DFT results

Formula	Space group	Theory	V/N [Å3/atom]
Ni₈Sc₃Ti₅	No. 221	r²SCAN	14.2